DFT results

| Formula | Method | Remark | Result | experiment |
|---|---|---|---|---|
| LaPd5 on c-BN(110) | r2SCAN with HSE06 band edges | this method failed its lab check | n-type SBH 2.42 eV; p-type SBH 3.36 eV | - |
| Pt(001) on ZrO2(210) (polar orthorhombic hafnia structure) | r2SCAN+rVV10 with HSE06 band edges | - | n-type SBH 2.73 eV | - |
| film of R-3m PdCoO2(01-12) on C2/m Ga2O3(100) | r2SCAN+rVV10 with HSE06 band edges | this method failed a lab check: a barrier's change between two metals on one substrate | n-type SBH 0.63 eV; p-type SBH 3.54 eV | PdCoO2 on Ga2O3 (β): Schottky barrier for electrons = 1.8 eV (single crystal, (-201) face, approximate, polar interface) |
| Cu(001) on Sr-terminated SrZrO3(101) (orthorhombic perovskite structure) | r2SCAN+rVV10 with HSE06 band edges | - | n-type SBH 1.80 eV | - |
| HfB2 on AlGaN2(000-1) | r2SCAN with HSE06 band edges | this method failed its lab check | n-type SBH 3.71 eV; p-type SBH 0.48 eV | - |
| Pm-3m LaMg(100) on Ibam SiS2(010) | r2SCAN+rVV10 with HSE06 band edges | this method failed a lab check: a barrier's change between two metals on one substrate | n-type SBH 2.11 eV; p-type SBH 1.76 eV | - |
| film of Fm-3m NiSi2(110) on Ia-3 Gd2O3(110) | r2SCAN+rVV10 with HSE06 band edges | this method failed a lab check: a barrier's change between two metals on one substrate; 4f levels left out | n-type SBH 1.61 eV; p-type SBH 3.78 eV | - |
| HfSe2 monolayer on a CoSi2(111) electrode | r2SCAN+rVV10 with HSE06 band edges | this method failed a lab check: a barrier's change between two contacts, against spectra | n-type SBH 0.288 eV; p-type SBH 0.848 eV | - |
| Bi(0001) on GeO2(0001) (quartz structure) | r2SCAN+rVV10 with HSE06 band edges | - | n-type SBH 0.22 eV | - |
| a-MgO/AlGaAs2 stack | r2SCAN with hybrid band edges | a learned potential made the glass; this method failed its lab check | ΔEc (insulator minus the semiconductor) 0.803 eV; ΔEv (barrier for holes from the semiconductor into the insulator) 3.122 eV | - |
| NiGa on BeTe(001) | r2SCAN with HSE06 band edges | this method failed a lab check: a barrier's change between two contacts on one III–V crystal; this method failed a lab check: a barrier's change between two nitrides or other such compounds on Si or Ge | n-type SBH 1.57 eV; p-type SBH 0.84 eV | - |
| ErGa3 on c-BN(001) | r2SCAN with HSE06 band edges | this method failed its lab check; 4f levels left out | n-type SBH 3.19 eV; p-type SBH 2.59 eV | - |